DFT results

CrTiB₄ (P6/mmm, no. 191) by r²SCAN → density of states N(E) averaged over approximately E_F ± 0.4 eV 0.328 states/eV per atom, spin polarization near the Fermi level 58.51 %, largest atomic spin magnetic moment 2.269 μB
Zr (Cmcm, no. 63), Ca_Zr, under -1.5% of biaxial strain in the (10-10) plane, 12.5% Ca by GGA-PBE (remark: doubtful: the average over energy may be far from the value at the Fermi level itself, and can even change the other way) → density of states N(E) averaged over approximately E_F ± 0.4 eV 1.145 states/eV per atom
SnCuMg (F-43m, no. 216), Al_Mg, 1 in 8 by GGA-PBEsol → density of states N(E) averaged over approximately E_F ± 0.4 eV 0.311 states/eV per atom
FeB-type TiSi (Pnma), Hf substituting for Ti, 6.25% Hf by GGA-PBE → density of states N(E) averaged over approximately E_F ± 0.4 eV 0.392 states/eV per atom
ZrHf₂CN₂ (I4mm, no. 107), Ti_Hf (next to 1 C and 5 N), 10% Ti by GGA-PBEsol → density of states N(E) averaged over approximately E_F ± 0.4 eV 0.253 states/eV per atom
MoRe3S4Te4 (R3m), neutral Te vacancy (next to 3 Re), 24-atom cell by GGA-PBE (remark: doubtful) → density of states N(E) averaged over approximately E_F ± 0.4 eV 0.326 states/eV per atom
beta-CuPd by GGA-PBE (remark: doubtful) → density of states N(E) averaged over approximately E_F ± 0.4 eV 0.650 states/eV per atom
ReMoS₄ (Pmma, no. 51) by LDA → density of states N(E) averaged over approximately E_F ± 0.4 eV 0.407 states/eV per atom
PdAg₃Co₁₀ (Pm, no. 6) by LDA → density of states N(E) averaged over approximately E_F ± 0.4 eV 1.051 states/eV per atom, spin polarization near the Fermi level -64.76 %, largest atomic spin magnetic moment 1.694 μB
RuCuBaAs₂ (I-4m2, no. 119) by GGA-PBEsol → density of states N(E) averaged over approximately E_F ± 0.4 eV 0.767 states/eV per atom
A15 OsMo₃ (Pm-3n, no. 223), neutral Os_Mo, 32-atom cell by r2SCAN+D3(BJ)-ATM → density of states N(E) averaged over approximately E_F ± 0.4 eV 0.904 states/eV per atom
Zr₂CN (Pmmm, no. 47), B_N, under +3% of biaxial strain in the (100) plane ({110} on the underlying cubic axes), 1 in 8 by GGA-PBE → density of states N(E) averaged over approximately E_F ± 0.4 eV 0.230 states/eV per atom
W3MoSi8 (Pmmm), neutral W vacancy (site 1 of 2), 24-atom cell by GGA-PBE → density of states N(E) averaged over approximately E_F ± 0.4 eV 0.161 states/eV per atom
Sn₈AuPd (C2, no. 5), Sb_Sn (site 2 of 2), 1 in 24 by GGA-PBEsol → density of states N(E) averaged over approximately E_F ± 0.4 eV 0.403 states/eV per atom
pyrite-type PtSb₂ by r²SCAN → density of states N(E) averaged over approximately E_F ± 0.4 eV 0.135 states/eV per atom
NiAl (C2/m, no. 12) by r²SCAN → density of states N(E) averaged over approximately E_F ± 0.4 eV 0.409 states/eV per atom
L11 PtPd (R-3m), Cu substituting for Pt, 1 in 16 by GGA-PBE (remark: doubtful) → density of states N(E) averaged over approximately E_F ± 0.4 eV 1.549 states/eV per atom
CuLaBaBO₅ (P4bm, no. 100) by r²SCAN → density of states N(E) averaged over approximately E_F ± 0.4 eV 0.098 states/eV per atom
Ge2SiC (Pmn21), neutral H interstitial, 32-atom cell by LDA → density of states N(E) averaged over approximately E_F ± 0.4 eV 0.251 states/eV per atom
hcp Cs, Ba_Cs, 1 in 36 by GGA-PBE → density of states N(E) averaged over approximately E_F ± 0.4 eV 1.266 states/eV per atom
ordered InP₀.₇₅As₀.₂₅ (R-3m, no. 166) by r2SCAN+rVV10 → density of states N(E) averaged over approximately E_F ± 0.4 eV 0.389 states/eV per atom
Hf₂CN (P-1, no. 2) by r²SCAN → density of states N(E) averaged over approximately E_F ± 0.4 eV 0.210 states/eV per atom
ordered Hf₀.₅Zr₀.₅TaTe₄ (P2/m, no. 10) by PBE+D3(BJ) → density of states N(E) averaged over approximately E_F ± 0.4 eV 0.469 states/eV per atom
Al₂Cu₃Ru₃ (R-3m, no. 166) by LDA → density of states N(E) averaged over approximately E_F ± 0.4 eV 0.691 states/eV per atom